La2Th5O13 [R-3m] | PBE | density: 8.97 g/cm³ | energy above competing phases: 8 meV/atom | cohesive energy: 7.78 eV/atom
cubic LiCoH3 [Pm-3m, cubic] | r²SCAN | density: 3.42 g/cm³ | energy above competing phases: -33 meV/atom | cohesive energy: 2.90 eV/atom | states at Fermi level: 0.06 per eV per atom
monoclinic LiMnTe2 [Cm, monoclinic] | r²SCAN | density: 4.68 g/cm³ | energy above competing phases: 137 meV/atom | cohesive energy: 2.95 eV/atom | states at Fermi level: 0.23 per eV per atom
tetragonal MnFePd3 [I4_1/amd, tetragonal] | r²SCAN | density: 9.93 g/cm³ | cohesive energy: 4.32 eV/atom | states at Fermi level: 0.44 per eV per atom
rhombohedral La2NiCoO6 [R-3, rhombohedral] | r²SCAN+U | density: 7.12 g/cm³ | energy above competing phases: -12 meV/atom
tetragonal Sr3Tc2O7 [I4/mmm, tetragonal] | r²SCAN+rVV10 | density: 5.98 g/cm³ | energy above competing phases: 0 meV/atom | cohesive energy: 5.86 eV/atom
orthorhombic perovskite NdCoO3 | r²SCAN+U | density: 7.74 g/cm³; vs measured: density 7.738 g/cm³ (perovskite, from unit-cell volume)
CaPt [Cmcm], no spin | r²SCAN | density: 8.57 g/cm³ | cohesive energy: 4.82 eV/atom | states at Fermi level: 0.13 per eV per atom
K2LiRhCl6 [Fm-3m] | r²SCAN+rVV10 | density: 2.92 g/cm³ | energy above competing phases: 30 meV/atom | cohesive energy: 3.43 eV/atom
monoclinic K2Cr3SbO8 [P2_1/c, monoclinic] | r²SCAN+U | density: 4.07 g/cm³ | energy above competing phases: 7 meV/atom
elpasolite Cs2NaYBr6 [Fm-3m] | r²SCAN+rVV10 | density: 4.04 g/cm³ | cohesive energy: 3.70 eV/atom; vs measured: Cs2NaYBr6 (Fm-3m): density 3.9 g/cm³ (Ce-doped)
orthorhombic K3NaPd2As4 [Pmmn, orthorhombic] | r²SCAN+rVV10 | density: 4.22 g/cm³ | energy above competing phases: -9 meV/atom | cohesive energy: 3.10 eV/atom
orthorhombic CaBiF7 [P2_12_12, orthorhombic] | r²SCAN | density: 4.71 g/cm³ | cohesive energy: 3.93 eV/atom
trigonal LiCrVTe3 [P-31m, trigonal] | r²SCAN+rVV10 | density: 6.05 g/cm³ | energy above competing phases: 24 meV/atom | cohesive energy: 3.65 eV/atom | states at Fermi level: 0.07 per eV per atom
monoclinic AlHSe [P2_1/m, monoclinic] | r²SCAN+rVV10 | density: 3.41 g/cm³ | cohesive energy: 3.51 eV/atom
orthorhombic Rb3(OH)3·2H2O [Imm2, orthorhombic] | r²SCAN+rVV10 | density: 2.81 g/cm³ | energy above competing phases: 48 meV/atom | cohesive energy: 3.51 eV/atom
monoclinic AgMo6Te6 [C2/m, monoclinic] | PBE | density: 6.72 g/cm³ | energy above competing phases: -19 meV/atom | cohesive energy: 4.44 eV/atom | states at Fermi level: 0.34 per eV per atom
tetragonal K2Ti2O5 [P4/nmm, tetragonal] | r²SCAN | density: 3.05 g/cm³ | energy above competing phases: 55 meV/atom | cohesive energy: 5.67 eV/atom
tetragonal LiCrO2 [I4_1/amd, tetragonal] | r²SCAN | density: 4.47 g/cm³ | energy above competing phases: 36 meV/atom | cohesive energy: 5.08 eV/atom
orthorhombic Ti2TaCo6Ge3 [Immm, orthorhombic] | r²SCAN | density: 9.39 g/cm³ | energy above competing phases: 35 meV/atom | cohesive energy: 5.20 eV/atom | states at Fermi level: 0.13 per eV per atom
hexagonal Ni4AlSi [P-6, hexagonal] | r²SCAN | density: 7.30 g/cm³ | energy above competing phases: 59 meV/atom | cohesive energy: 4.95 eV/atom | states at Fermi level: 0.54 per eV per atom
hexagonal MnRhAs [P-62m, hexagonal] | r²SCAN+rVV10 | density: 8.69 g/cm³ | energy above competing phases: -21 meV/atom | cohesive energy: 4.64 eV/atom | states at Fermi level: 0.52 per eV per atom
orthorhombic LiCoGe [Pnma, orthorhombic] | r²SCAN | density: 5.59 g/cm³ | cohesive energy: 3.56 eV/atom | states at Fermi level: 0.43 per eV per atom
orthorhombic NaGaH4 [Cmcm, orthorhombic] | r²SCAN | density: 1.96 g/cm³ | cohesive energy: 2.37 eV/atom
tetragonal TlBi2O4Br [P4/mmm, tetragonal] | r²SCAN+rVV10 | density: 9.26 g/cm³ | cohesive energy: 3.74 eV/atom
monoclinic Li2CoGeS4 [Pc, monoclinic] | r²SCAN | density: 2.86 g/cm³ | energy above competing phases: -8 meV/atom | cohesive energy: 3.86 eV/atom; vs measured: Li2CoGeS4 (orthorhombic): density 2.872 g/cm³ (calculated from X-ray cell)
Fe5Al4 [I4/mmm], no spin | r²SCAN | density: 5.99 g/cm³ | cohesive energy: 3.93 eV/atom | states at Fermi level: 0.988 per eV per atom
hexagonal Rb2O2 [P6_3/mmc, hexagonal], treated as non-magnetic | r²SCAN | density: 4.08 g/cm³ | cohesive energy: 2.85 eV/atom; vs measured: Rb2O2 (orthorhombic, Immm): density 3.8 g/cm³ (298 K)
C14 VBe2 | r²SCAN | density: 3.94 g/cm³ | energy above competing phases: -49 meV/atom | cohesive energy: 4.34 eV/atom | states at Fermi level: 0.53 per eV per atom; vs measured: density 3.8 g/cm³ (specific gravity)
orthorhombic LiSiBO4 [C222_1, orthorhombic] | r²SCAN | density: 2.76 g/cm³ | energy above competing phases: -6 meV/atom | cohesive energy: 6.17 eV/atom
hexagonal KCdAs [P-6m2, hexagonal] | r²SCAN+rVV10 | density: 4.22 g/cm³ | energy above competing phases: 54 meV/atom | cohesive energy: 2.27 eV/atom
Tl2PtCl6 [Fm-3m] | PBE | density: 5.30 g/cm³ | energy above competing phases: -94 meV/atom | cohesive energy: 2.85 eV/atom; vs measured: density 5.76 g/cm³ (290 K)